Task: estimate the result of a mean-field microkinetic model on optB88-vdW//rev-vdW-DF2 (worse than guessing on published processes) for thermal ALD of Mo5Si3 on Si-terminated Mo5Si3(110) from MoH2Cp2, then Si2H6 (doses: 10 Pa for 2 s then 100 Pa for 10 s, with 5 s purges) (remark: this model missed its lab check; the model has no sink for the precursor's carbon, so any that stays limits growth; no growth of Mo5Si3, with solid SiC favoured; that may be false, as this functional puts deposition too far uphill).
Answer: net Mo atom uptake per ALD cycle at 100 °C 0.00 atoms/nm², net Si atom uptake per ALD cycle at 100 °C 0.00 atoms/nm², net Mo atom uptake per ALD cycle at 200 °C 0.00 atoms/nm², net Si atom uptake per ALD cycle at 200 °C 0.00 atoms/nm², net Mo atom uptake per ALD cycle at 300 °C 0.00 atoms/nm² and net Si atom uptake per ALD cycle at 300 °C 0.00 atoms/nm²

Task: estimate the rev-vdW-DF2 result for the reaction Ni(iPr-dad)2* → Ni(iPr-dad)* + iPr-dad* on Ni/Si-terminated NiSi(111) precovered with 3.9 Cl per nm² (1.54 nm² cell, iPr-dad: 1,4-diisopropyl-1,4-diazabutadiene) (remark: this method missed its lab check on clean surfaces' barriers; the search may have missed a lower arrangement of the layer; the clean surface's value is doubtful; it binds differently on the clean surface).
Answer: ETS(covered) − ETS(clean), both relative to the gas phase 1.94 eV

Q: What does DFT-HSE06 give for a Ge dangling bond (backed by three Ge) with added F near the interface of GeO2 on Ge(001) (model 2) (2.3 Å into the Ge from interface 1) (remark: one site in one model; the site was built around H, so may be tight; a lower structure may be missing; not checked against measurements)?
A: The binding energy of F relative to a free F atom (positive if bound), charge state 0 before and after binding is 4.66 eV, the energy gained on binding a free fluorine atom when the Fermi level lies at the valence band maximum of germanium is 4.64 eV, the binding energy relative to an isolated F atom with the Fermi level at Ge midgap (positive = bound) is 4.31 eV and the dissociation energy to release a free F atom with the Fermi level at the CBM of Ge (positive if bound) is 3.97 eV.

Q: What does DFT-PBEsol give for Sn-doped monoclinic HfO₂ (P21/c) with 6.25% of cation sites substituted (clamped to the polar phase's (001) plane at 0% biaxial strain, in its own lowest orientation, one quasi-random Hf30Sn2O64 cell) (remark: not checked against measurements)?
A: The smallest of the three pseudocubic lattice parameters is 5.017 angstrom, the intermediate edge length of the pseudocubic cell is 5.234 angstrom and the long-axis lattice parameter of the pseudocubic cell is 5.259 angstrom.

Q: What does DD-PBE0 on HSE06 geometries give for a pair made of a hafnium atom occupying an aluminum lattice site and interstitial oxygen in α-aluminum oxide (R3̄c, No. 167) (charge +2, spin 1/2, about C1 symmetry, nucleus: O with 3 Al at 1.86 to 2.01 Å and 1 Hf at 1.99 Å, 2.37 Å from the atom with the most spin)?
A: The isotropic hyperfine parameter a for ¹⁷O is -3.75 MHz, the anisotropic ¹⁷O hyperfine coupling constant b (A∥ = a + 2b) is -5.10 MHz, the nuclear quadrupole coupling constant of ¹⁷O is 2.42 MHz and the net unpaired spin inside the atomic Voronoi polyhedron is 0.025 electrons.

Task: estimate the r2SCAN molecular dynamics result for a recoiling O atom in InGaZnO4 (layered, Ga/Zn-ordered structure, axes b < a < c, bonded to 1 Ga and 3 In, 182-atom cell at 0 K, kicked along [-0.93 1 -0.13], 51° from pointing at a bonded neighbour, on a line that passes 0.7 Å from the O atom 3.3 Å ahead, one trajectory after a recoil of 20.6 eV) (remark: may be off, as a trajectory didn't conserve energy well).
Answer: distance between the recoiling atom and its original site 312.97 fs into the recoil 5.34 angstrom and distance between the recoiling atom and its original site 470.46 fs into the recoil 5.29 angstrom

Task: estimate the PW6B95-D3(BJ)//ωB97X-D3(BJ) result for the gas-phase protolysis MoCp2Cl2 + CH3OH → Mo(CH3O)Cp2Cl + HCl (remark: the same calculation in ωB97M-V missed its lab check on activation energies).
Answer: 298 K activation enthalpy for the singlet channel measured from the separated-reactant asymptote 89.3 kJ mol⁻¹

Q: What does rev-vdW-DF2 give for an ordered monolayer of the carboxylic acid C11H5F17O2 (R-COOH → RCOO* + ½ H2, R = 1H,1H,2H,2H-perfluorodecyl) on pristine Cu(110) (2.79 molecules per nm², 1 per cell) (remark: not checked against measurements)?
A: The work function of the bare surface is 4.73 eV.

Q: What does optB88-vdW//rev-vdW-DF2 give for the reaction CoCp(CO)* → Co(CO)* + (Cp)* on Co/Si-terminated CoSi2(110) (remark: the same calculation in rev-vdW-DF2 missed its lab check; the path may rise further; only an estimate, as no saddle converged)?
A: The forward activation barrier from the adsorbed reactant is 1.59 eV.

Q: What does r2SCAN molecular dynamics give for one impact of a neutral 50 eV Ar atom on Si0.5Ge0.5(100)-(2×1), with one Cl on each dimer atom (incident at 55° from the normal, on a line that passes 1.64 Å from Cl 2.0 Å above the top and 1.44 Å from Cl 1.9 Å above the top, slab at 0 K, depths below the host's highest atom, negative above it) (remark: one trajectory, not a mean)?
A: The increase in potential energy at t = 0.8 fs is -0.02 eV, the increase in potential energy at t = 5 fs is 0.03 eV, the increase in potential energy at t = 9.2 fs is 0.45 eV, the increase in potential energy at t = 13.4 fs is 2.21 eV, the increase in potential energy at t = 17.8 fs is 5.29 eV and the increase in potential energy at t = 22.3 fs is 5.33 eV.

Task: estimate the one-shot HSE06 on r2SCAN+rVV10 orbitals and geometries result for a free-standing (101) film of 8 cation layers cut from tetragonal (P42/nmc) HfO2 (indexed on a 3.6 × 3.6 × 5.2 Å cell, with 4 H2O taken up on each face per 45 Å² cell) (remark: the same calculation in r2SCAN+rVV10 missed its lab check; it may have no barrier to the lower form; only metastable).
Answer: surface formation energy (mean of both faces, relative to the crystal and free H2O at 0 K) -0.2 J m-2 and [E(slab + n H₂O) − E(bare slab) − n E(H₂O)]/n -0.960 eV

Q: What does DFT (LDA) give for perovskite (BaTiO₃)_8 containing 4 Ba-site Na and 4 Ti-site Ta (one quasi-random cell, stress-free, space group Cc, pseudocubic axes a ≤ b ≤ c, single domain at 0 K and fixed strain) (remark: the same calculation in r2SCAN+rVV10 missed its lab check; a very soft mode makes the permittivity uncertain along one axis; the cell is polar, so this may be a frozen ferroelectric's response)?
A: The static relative permittivity εr (lowest principal value) is 79.8, the median eigenvalue of the static permittivity tensor εs is 107 and the largest principal component of the total (electronic + ionic) static dielectric tensor is 128.

Q: What does one-shot HSE06 on r2SCAN+rVV10 orbitals and geometries give for a Pca2_1 ZrO₂ (100) slab in vacuum (6 cation layers) (polar axis c, with 2 HF taken up on each face per 26 Å² cell) (remark: not checked against measurements; the bare film is only metastable)?
A: The [E(slab + n HF) − E(bare slab) − n E(HF)]/n is -1.738 eV.

Task: estimate the DFT-r2SCAN result for a near-interface O_i at the GaN(11̄00)/SiO₂ interface (0.5 Å into the amorphous SiO2 from interface 1, bonded to 2 Si at charge 0, bonded to 2 Si at charge -2) (remark: one site in one model; the defect moves or rebonds away from this site; not converged with the cell's size; the same calculation in HSE06 missed its lab check).
Answer: thermodynamic charge transition level ε(0/-2) referenced to the GaN valence band maximum 2.23 eV

Q: What does LC-ωPBE-D3(BJ)/SMD//B3LYP-D4 give for the cleavage of the Sn–O bond by aqueous F⁻ in the Sn(OH)₃-OSn(OH)₃ cluster model of SnO₂ (6 further explicit waters, etchant at 1 mol/L, a path on which the metal first binds the new group) (remark: this method missed its lab check; rough, as its top isn't a saddle; the metal has fewer neighbors than in many solids, so may react far more easily than its film; the metal may hold too few waters; ωB97M-V's barriers on metals are below measured ones; forms with a further bridge, which can be much lower, were left out)?
A: The ΔG‡(25 °C, largest rise from reactants or any earlier minimum) is 44.9 kJ mol⁻¹ and the common logarithm of the transition-state theory (TST) rate per bond per second in 1 molar etchant at 25 °C is 4.9.

Q: What does harmonic transition-state theory on optB88-vdW//rev-vdW-DF2 give for the reaction CH3OH* → CH3* + OH* on Al/Ru-terminated RuAl(110) (remark: the same calculation in rev-vdW-DF2 missed its lab check on barriers; the path may rise further; only an estimate, as no saddle converged)?
A: The log10(k1/s⁻¹), forward step, T = 200 °C is 4.4, the log10(k1/s⁻¹), forward step, T = 300 °C is 5.6, the log10(k1/s⁻¹), forward step, T = 400 °C is 6.4, the log10 of the reverse rate coefficient in s⁻¹ per surface site at 300 °C, for unit coverages of the reacting species is -3.5 and the log10 of the reaction probability per incident gas molecule at 300 °C is -4.7.

Task: estimate the transition-state theory on HSE06-D3(BJ)//r2SCAN+rVV10 result for the reaction O-AlMe2* + H2O → O-AlMe(OH)* + CH4 (co-reactant's ligand exchange; following O-H* + AlMe3 → O-AlMe2* + CH4; the grafted Al is bonded to one O and one OH of the surface) on amorphous Ta₂O₅ with a surface OH density of 4.7 nm⁻² (1.27 nm² cell) (remark: r2SCAN+rVV10 missed its lab check on barriers; a lower path may exist; one patch of a glass that a learned potential made).
Answer: log10 of the barrier-crossing rate in s⁻¹ per vacant site from the gas phase at 100 °C and 1 Torr -2.3, log10 of the barrier-crossing rate in s⁻¹ per vacant site from the gas phase at 200 °C and 1 Torr -1.6, log10 of the barrier-crossing rate in s⁻¹ per vacant site from the gas phase at 300 °C and 1 Torr -1.2, log10 of the barrier-crossing rate in s⁻¹ per vacant site from the gas phase at 400 °C and 1 Torr -0.8, log_10 k(100 °C) for barrier crossing by the adsorbed reactant (k in s⁻¹) -1.4 and log_10 k(200 °C) for barrier crossing by the adsorbed reactant (k in s⁻¹) 1.4

Q: What does r2SCAN on HSE06 geometries give for Co on Al's site in wurtzite AlN (P63mc) (charge 0, spin 2, about Cs symmetry, nucleus: N with 3 Al at 1.88 Å and 1 Co at 1.96 Å, 1.96 Å from the atom with the most spin) (remark: in a test radical the isotropic part was over 25% off the all-electron value)?
A: The isotropic part of the nitrogen-14 hyperfine tensor is 7.09 MHz and the ¹⁴N dipolar HFCC A_dip (A∥ = A_iso + 2A_dip) is 1.60 MHz.

Q: What does ωB97X-D3(BJ) give for the gas-phase reaction Ru(C2H5)Cp(CO)2 + Si(NH2)4 → Ru(C2H5)(NH2)(CO)2 + Si(NH2)3(cyclo[CHCHCHCHCH]) (second reactant: a molecular model of an amino group; surface modeled: silicon nitride)?
A: The entropy of reaction at 298 K and 1 bar is 42.8 J/(mol K) and the reaction zero-point energy change ΔE_ZPE is -7.7 kJ mol⁻¹.

Q: What does r2SCAN molecular dynamics give for one impact of a neutral 25 eV Kr atom on clean TiN(100) surface (incident along the normal, aimed at a point 0.1 Å from the highest Ti atom, on a line that passes 0.10 Å from Ti 0.2 Å below the top and 0.10 Å from N 2.2 Å below the top, slab at 0 K) (remark: one trajectory, not a mean)?
A: The Kr projectile depth at deepest penetration (from the topmost host atom, positive downward) is -1.07 angstrom, the closest-approach distance r_min of the projectile to any nitrogen atom is 2.45 angstrom, the closest-approach distance r_min of the projectile to any titanium atom is 1.72 angstrom, the max. recoil KE of any Ti slab atom is 10.76 eV and the max. recoil KE of any N slab atom is 2.51 eV.

Q: What does ωB97M-V/SMD//B3LYP-D4 give for the HF-mediated cleavage, with HCl, of the Si–O bond in the SiO_xN_y cluster Si(NH₂)₂(OH)–OSiH₃ in aqueous solution (3 further explicit waters, etchant at 1 mol/L, its parts already together, associative path) (remark: this method missed its lab check)?
A: The IM3 adduct electronic energy (vs. free reactants) is -198.9 kJ mol⁻¹, the electronic energy of the fourth transition state relative to the separated reactants (Si-O forms) is -174.8 kJ/mol, the relative electronic energy of intermediate 4 (adduct, separated reactants = 0) is -200.7 kJ mol⁻¹, the H-transfer TS5 electronic energy relative to the reactant asymptote is -181.6 kJ mol⁻¹, the electronic energy of INT5 (adduct) relative to the isolated reactants is -181.1 kJ mol⁻¹ and the electronic energy of the sixth transition state relative to the separated reactants (H transfer) is -173.2 kJ/mol.

Q: What does r2SCAN+rVV10 give for the reaction H* + H* → H2(g) (recombinative desorption) at neighbouring atoms of two dimers in one row (Ge-H and Ge-H) on hydrogen-terminated Ge(001)-2×1 surface, in-plane strain −1.5% (positive = tensile) (2.48 nm² cell)?
A: The TS distance between the two H atoms that become bonded is 0.79 angstrom, the TS bond length of the shorter of the two Ge–H bonds that are cleaved is 2.34 angstrom, the transition-state interatomic distance of the Ge–H bond broken in the reaction, larger of two values is 2.37 angstrom and the lower bound on the imaginary frequency of the transition state is 201 cm-1.

Q: What does rev-vdW-DF2//r2SCAN+rVV10 give for the etch step (*O)3Si(OCH3) + HCl(g) → (*O)2SiCl(OCH3) + *OH (HCl breaking the Si-O back bond) on α-cristobalite SiO2(101) with 4.9 OCH3 per nm² (1.63 nm² cell) (remark: r2SCAN+rVV10 missed its lab check on barriers)?
A: The activation energy from the adsorbed state is 1.48 eV, the ETS (relative to separated reactants) is 1.12 eV, the backward activation energy Ea,b is 0.00 eV and the ΔE‡_overall (maximum of Ej − Ei with state j after state i) is 1.48 eV.

Task: estimate the DFT-HSE06 result for P_Si + H near the SiO₂/Si(001) interface (model 3) (7.7 Å into the Si from interface 1) (remark: one site in one model; shallow levels aren't counted; the passivant doesn't stay bonded at the defect; its depth differs with its charge).
Answer: equilibrium charge state at EF = E_VBM of Si 2 e and q at EF = E_CBM of Si 0.00 e

Q: What does DFT-r2SCAN give for near-interface H interstitial in the o-Hf₀.₅Zr₀.₅O₂(100)/a-Al₂O₃ stack (0.1 Å into the amorphous Al2O3 from interface 1, bonded to 1 O at charge +1, bonded to 2 Al at charge -1) (remark: one site in one model; a metastable level in HSE06; the H stays a proton, with its electrons on the stack's own atoms; its depth differs with its charge; the same calculation in HSE06 missed its lab check)?
A: The Et − EV (0/-1, o-Hf₀.₅Zr₀.₅O₂) is 2.12 eV.

Q: What does LAK on r2SCAN geometries give for an O atom (bonded to 2 Ga and 2 Zn; 3.63 Å from the defect) at an O vacancy holding one H (charge -1; as H on metal; the missing O was bonded to 1 Ga and 2 Zn; nearest metals Zn at 1.5 Å, Ga at 1.6 Å, Zn at 1.9 Å, Ga at 3.2 Å and Zn at 3.2 Å) in amorphous gallium-zinc oxide (1:2 Ga:Zn) (remark: such values missed their lab check; a learned potential made the glass; metals trap two of the electrons, and in HSE06 such forms are almost never as stable as charge +1; the sign means little, as η is near 1)?
A: The ¹⁷O quadrupolar coupling constant C_Q is -1.71 MHz.

Task: estimate the transition-state theory with Eckart tunneling on CCSD(T)//ωB97X-D3(BJ) result for the gas-phase conversion of SiH₂Cl₂ to PH₂SiH₂Cl via protonolysis by PH₃ with release of HCl (remark: the same calculation in ωB97M-V missed its lab check on rates).
Answer: log10 of the high-pressure-limit rate constant (cm³ molecule⁻¹ s⁻¹) at 100 °C -35.4, log10 of the high-pressure-limit rate constant (cm³ molecule⁻¹ s⁻¹) at 200 °C -30.6, log10 of the high-pressure-limit rate constant (cm³ molecule⁻¹ s⁻¹) at 300 °C -27.5 and log10 of the high-pressure-limit rate constant (cm³ molecule⁻¹ s⁻¹) at 400 °C -25.2

Q: What does r2SCAN+rVV10 give for polar Pca2₁ HfO₂ containing Ho on 6.25% of cation sites together with compensating O-site vacancies on 1.56% of O sites (stress-free, one quasi-random Hf30Ho2O63 cell, single domain, axis 1 the long one and 3 along the polarization as counted from fluorite) (remark: not checked against measurements)?
A: The 33 component of the piezoelectric strain tensor d is -2.2 pm/V, the 31 component of the piezoelectric strain tensor d is -2.0 pm/V, the 32 component of the piezoelectric strain tensor d is -2.1 pm/V, the 15 component of the piezoelectric strain tensor d is -2.2 pm/V, the 24 component of the piezoelectric strain tensor d is 6.6 pm/V and the effective piezoelectric coefficient d33,f of a clamped film along c is -3.46 pm/V.

Q: What does PBEsol ΔSCF on r2SCAN geometries give for an O atom (bonded to 3 Hf at 1.99 to 2.19 Å; 2.2 Å from the defect's centre; 3.6 Å into the amorphous HfO2 from the electrode's outer plane) at interstitial F (1.7 Å into the amorphous HfO2 from the electrode's outer plane) in a stack of amorphous HfO₂ layer between (001)-oriented TiN electrodes (remark: atoms' shifts narrowly missed their lab check; one small model of the interface; the stack has a lower, rebuilt form; includes a wider rearrangement of the stack; atoms move off their sites)?
A: The defect-induced shift in the O 1s binding energy of the same atom is -0.19 eV, the initial-state contribution to the O 1s core-level shift relative to the same atom without the defect is -0.55 eV and the final-state (screening) contribution to the O 1s binding energy shift relative to the same atom in the defect-free structure is 0.36 eV.

Q: What does r2SCAN+rVV10 give for tetragonal (P42/nmc) ZrO2 with La on 3.12% of the cation sites and H on 1.56% of the anion sites (stress-free, one quasi-random Zr31LaO63H cell) (remark: not checked against measurements)?
A: The B_VRH is 188 GPa and the G_VRH is 68 GPa.

Q: What does DFT-r2SCAN give for Oᵢ migration in Ta₂C (tantalum hemicarbide) (P3̄m1, No. 164) (at the highest saddle for diffusion in three dimensions, O next to 6 Ta, host C displaced off the lattice sites)?
A: The smallest ħω of the three localized O modes in a rigid host lattice is 44 meV, the energy quantum of the second-highest of the three localised oxygen vibrations with the host held fixed is 48 meV and the highest vibrational mode energy ħω of O (host atoms fixed) is 50 meV.

Q: What does r2SCAN with half a core hole give for an O atom (of a hydroxyl; neighbours Ga at 1.92 Å (which has 4 O), Ga at 2.17 Å (5 O), In at 2.37 Å (6 O); H at 0.994 Å; 0.99 Å from the defect) at interstitial H (charge +1; as a hydroxyl; nearest metals Ga at 2.2 Å, Ga at 2.5 Å, In at 2.7 Å, In at 2.8 Å and Ga at 2.8 Å) in amorphous In-Ga oxide (In:Ga = 2:1) (1 eV broadening, energy scale calibrated to ZnO's measured peak) (remark: such values missed their lab check; a learned potential made the glass)?
A: The onset energy of the oxygen K-edge NEXAFS spectrum at the 0.25 Mb level is 534.08 eV, the absorption-weighted mean photon energy ⟨E⟩ at the O K edge from 528 to 548 eV is 540.25 eV and the position of the only O K-edge absorption peak is 539.9 eV.